First-principles data

compound & space group & system & method & remark & result \\
\hline
Bi2O5Te & Aem2, orthorhombic & - & r2SCAN+rVV10 and r2SCAN & - & electron polaron coupling constant α 3.01; electron polaron binding energy 119 meV; m*_pol (electron) 1.6 m₀; α_h 4.21; hole polaron binding energy 171 meV; hole polaron effective mass 4.8 m₀ \\
potassium tetrafluoroaurate & I4/mcm, tetragonal & positive charge carriers (holes) & HSE06+SOC & The holes are so heavy that they may hop rather than move in bands, which the calculation assumes & Seebeck coefficient α for a doping density of 1e+18/cm³ at room temperature 816 uV/K; Seebeck coefficient α for a doping density of 1e+19/cm³ at room temperature 617 uV/K; Seebeck coefficient α for a doping density of 1e+20/cm³ at room temperature 419 uV/K; Seebeck coefficient α for a doping density of 1e+21/cm³ at room temperature 224 uV/K \\
Sm2SiO4Te & Pbcm, orthorhombic & - & r2SCAN & - & specific heat at constant volume at 298 K 0.294 J/(g K) \\
Zn4Gd8Ba5O21 & I4/m, tetragonal & - & r2SCAN & - & rms atomic displacement of barium per Cartesian direction at 298 K 0.088 Å; rms atomic displacement of gadolinium per Cartesian direction at 298 K 0.065 Å; rms atomic displacement of zinc per Cartesian direction at 298 K 0.076 Å; rms atomic displacement of oxygen per Cartesian direction at 298 K 0.088 Å \\
UBaP2S8 & P4_2/mbc, tetragonal & evaluated at temperature T = 600 K & r2SCAN+rVV10 & - & lattice thermal conductivity along the a axis within a single 100 nm grain 0.58 W/(m·K); b-axis κ_ph within one 100 nm crystallite 0.58 W/(m·K); grain-interior phonon thermal conductivity parallel to c at 100 nm grain size 0.87 W/(m·K) \\
CdAg2SiSe3S & Cm, monoclinic & - & r2SCAN and r2SCAN+rVV10 & signs depend on the cell's orientation & ionic contribution to the Pockels coefficient r51 1.47 pm/V; ionic contribution to the Pockels coefficient r13 1.15 pm/V; ionic contribution to the Pockels coefficient r23 -1.02 pm/V; ionic contribution to the Pockels coefficient r42 -0.98 pm/V; ionic contribution to the Pockels coefficient r11 0.10 pm/V; ionic contribution to the Pockels coefficient r31 -0.11 pm/V \\
AlInO2 & R-3m, rhombohedral & evaluated at temperature T = 300 K & r2SCAN & These force constants put the top of the spectrum at 704 cm⁻¹, where frozen waves give 798, so the fit is doubtful & cutoff frequency for 50% of the phonon heat transport 106 cm-1; cutoff frequency for 90% of the phonon heat transport 357 cm-1 \\
diopside-type MgCaGe2O6 & - & - & r2SCAN & - & root-mean-square displacement of germanium atoms along a at 298 K 0.067 Å; RMS atomic displacement (Ge, b axis, 298 K) 0.072 Å; square root of the c-axis mean-square displacement (MSD) of Ge at 298 K 0.065 Å; root-mean-square displacement of oxygen atoms along a at 298 K 0.088 Å; RMS atomic displacement (O, b axis, 298 K) 0.087 Å; square root of the c-axis mean-square displacement (MSD) of O at 298 K 0.082 Å \\
dysprosium orthoferrite & Pnma, orthorhombic & - & r2SCAN+U & - & phonon cutoff frequency 655 cm-1; centroid of the phonon DOS 330 cm-1; Debye temperature from the mean phonon frequency 633 K; maximum phonon gap 34 cm-1; vibrational energy at 0 K 61.4 meV/atom; specific heat at constant volume at 298 K 0.371 J/(g K) \\
Ca3TeS2 & P-3m1, trigonal & evaluated at temperature T = 600 K & r2SCAN+rVV10 & - & κ_L 3.1 W/(m·K); κ_lat without phonon-isotope scattering 3.2 W/(m·K); κ_ph with boundary scattering for 100 nm grains 2.4 W/(m·K); lattice thermal diffusivity 2.0 mm²/s; constant-volume heat capacity 1.59 MJ/(m³ K); heat-capacity-weighted anharmonic linewidth (% of frequency) 2.6 \\
NaCl-type tin(II) telluride & - & - & HSE06+SOC & - & intrinsic carrier concentration n_i at room temperature 4e+17 per cm³; intrinsic carrier concentration n_i at T = 600 K 3.5e+18 per cm³; intrinsic carrier concentration n_i at T = 900 K 1.3e+19 per cm³ \\
GdPS & Pnma & at 300 K & r2SCAN & - & lattice thermal conductivity along the a axis within a single 100 nm grain 4.6 W/(m·K); b-axis κ_ph within one 100 nm crystallite 6.0 W/(m·K); grain-interior phonon thermal conductivity parallel to c at 100 nm grain size 1.9 W/(m·K) \\
Y4MgSe7 & Cm & - & HSE06+SOC & - & S (undoped, highest-σ direction, 600 K) -888 uV/K; S (undoped, highest-σ direction, 900 K) -607 uV/K; intrinsic S at T = 600 K along the principal axis with the second-largest σ 1097 uV/K; intrinsic S at T = 900 K along the principal axis with the second-largest σ 823 uV/K; intrinsic thermopower along the third most conductive direction at 600 K -274 uV/K; intrinsic thermopower along the third most conductive direction at 900 K -203 uV/K \\
barium hexaboride & Pm-3m, cubic & positive charge carriers (holes) & r2SCAN+SOC & The undoped crystal's own electrons and holes change the coefficient by 10 μV/K or more up to 10¹⁹ per cm³ at 300 K, up to 10²⁰ at 600 K and up to 10²⁰ at 900 K, and the second set's often at heavier doping and lower temperature too. Those values, of which some even have their sign reversed, hang on the gap, and on giving electrons and holes the same relaxation time. r2SCAN usually makes a gap too narrow. HSE06 gives these bands a gap of 0.40 eV & Seebeck coefficient α for a doping density of 1e+18/cm³ at 900 K -10 uV/K; Seebeck coefficient α for a doping density of 1e+19/cm³ at 900 K 1 uV/K; Seebeck coefficient α for a doping density of 1e+20/cm³ at 900 K 92 uV/K; Seebeck coefficient α for a doping density of 1e+21/cm³ at 900 K 122 uV/K \\
YC2 & C2/m & - & r2SCAN & - & phonon cutoff frequency 1774 cm-1; centroid of the phonon DOS 468 cm-1; Debye temperature from the mean phonon frequency 898 K; maximum phonon gap 446 cm-1; vibrational energy at 0 K 87.0 meV/atom; specific heat at constant volume at 298 K 0.468 J/(g K) \\
Hf2Se3S & P-3m1 & at 600 K & r2SCAN+rVV10 & - & cutoff frequency for 50% of the phonon heat transport 31 cm-1; cutoff frequency for 90% of the phonon heat transport 93 cm-1 \\
Ba5TeSe4 & Immm, orthorhombic & evaluated at temperature T = 600 K & r2SCAN+rVV10 & - & lattice contribution to the thermal conductivity parallel to a 2.5 W/(m·K); κ_L,b 2.5 W/(m·K); c-axis lattice thermal conductivity 2.0 W/(m·K) \\
barium disilicate & Pnma, orthorhombic & electron carriers & r2SCAN+SOC & - & Seebeck coefficient α for a doping density of 1e+18/cm³ at 600 K -488 uV/K; Seebeck coefficient α for a doping density of 1e+19/cm³ at 600 K -292 uV/K; Seebeck coefficient α for a doping density of 1e+20/cm³ at 600 K -120 uV/K \\
ZnMgGeO4 & P4_122, tetragonal & - & r2SCAN & - & average on-site IFC (Mg) 206 N/m; average on-site IFC (Zn) 170 N/m; average on-site IFC (Ge) 440 N/m; average on-site IFC (O) 250 N/m \\
VSrSeO6 & P-31c, trigonal & evaluated at temperature T = 600 K & r2SCAN & - & 100 × F_cubic/F_harmonic at classical thermal displacements 19; percentage contribution of four-phonon processes to the scattering of heat-carrying phonons 7; percentage of lattice thermal conductivity from wave-like tunnelling 26 \\
SnGe3S4 & Pm, monoclinic & electron carriers & r2SCAN+SOC & The undoped crystal's own electrons and holes change the coefficient by 10 μV/K or more up to 10¹⁸ per cm³ at 900 K, and the second set's often at heavier doping and lower temperature too. Those values hang on the gap, and on giving electrons and holes the same relaxation time. r2SCAN usually makes a gap too narrow. HSE06 gives these bands a gap of 1.45 eV & Seebeck coefficient α for a doping density of 1e+18/cm³ at room temperature -530 uV/K; Seebeck coefficient α for a doping density of 1e+19/cm³ at room temperature -334 uV/K; Seebeck coefficient α for a doping density of 1e+20/cm³ at room temperature -154 uV/K; Seebeck coefficient α for a doping density of 1e+21/cm³ at room temperature -46 uV/K \\
Mg3SeS2 & Cc, monoclinic & evaluated at temperature T = 300 K & r2SCAN & - & median free path of the heat carriers 100 nm; median phonon group velocity (heat-carrying modes) 3.0 km/s; median relaxation time of heat-carrying phonons 32 ps \\
Mg3Si2O9H4 & P31m, trigonal & - & r2SCAN+rVV10 & - & lattice vibrational free energy at 50 K 137 meV/atom; lattice vibrational free energy at 100 K 136 meV/atom; lattice vibrational free energy at 200 K 132 meV/atom; lattice vibrational free energy at 298 K 122 meV/atom; lattice vibrational free energy at 600 K 64 meV/atom; lattice vibrational free energy at 1000 K -61 meV/atom \\
diindium triselenide & R-3c, rhombohedral & - & r2SCAN+rVV10 & - & square root of the c-axis mean-square displacement (MSD) of In at 298 K 0.130 Å; 298 K rms displacement ⟨u_⊥c²⟩^(1/2) of indium atoms 0.110 Å; square root of the c-axis mean-square displacement (MSD) of Se at 298 K 0.111 Å; 298 K rms displacement ⟨u_⊥c²⟩^(1/2) of selenium atoms 0.100 Å \\
NdSeF & P4/nmm & - & r2SCAN & 4f levels left out & energy above hull (E_hull) 0.0 meV/atom; mass density 6.88 g/cc \\
Zr2N & I4_1/amd, tetragonal & - & r2SCAN & - & superconducting pairing gap 0.18 meV; relative spread of the superconducting gap 48 %; superconducting London penetration depth 74 nm; ξ 300 nm; Sommerfeld constant γ including the electron-phonon factor (1 + λ) 4.8 mJ/(K² mol of formula units); electronic density of states N(E_F) for both spin directions 0.45 per eV per atom \\
GaMnMgO4 & P4_122, tetragonal & - & r2SCAN+U and HSE06 & - & C11 350 GPa; C12 91.2 GPa; C13 127 GPa; C33 240 GPa; C44 100 GPa; C66 60.1 GPa \\
aluminium oxychloride & Pca2_1, orthorhombic & evaluated at temperature T = 600 K & r2SCAN+rVV10 & - & median free path of the heat carriers 3.3 nm; median phonon group velocity (heat-carrying modes) 3.7 km/s; median relaxation time of heat-carrying phonons 1.0 ps \\
barium hexathiohypodiphosphate & P2_1/c, monoclinic & electron carriers & HSE06+SOC & - & peak τ-scaled power factor σS²/τ at room temperature 17 ×10¹⁰ W/(m K² s); peak τ-scaled power factor σS²/τ at 600 K 25 ×10¹⁰ W/(m K² s); peak τ-scaled power factor σS²/τ at 900 K 28 ×10¹⁰ W/(m K² s) \\
tetratin triphosphide & R-3m, rhombohedral & - & PBEsol+SOC & - & superconducting T_c for a Coulomb pseudopotential of 0.10 1.0 K; superconducting T_c for a Coulomb pseudopotential of 0.16 0.18 K \\
Zr3O3N2 & Cmc2_1, orthorhombic & - & r2SCAN & - & frequency ω of the strongest infrared-active mode 442 cm-1; intensity of the strongest IR band 3762 km/mol; ΣI_IR 13573 km/mol; highest polar LO phonon frequency 863 cm-1 \\
Hf5Te4 & I4/m & at 300 K & r2SCAN & - & median free path of the heat carriers 32 nm; median phonon group velocity (heat-carrying modes) 1.7 km/s; median relaxation time of heat-carrying phonons 17 ps \\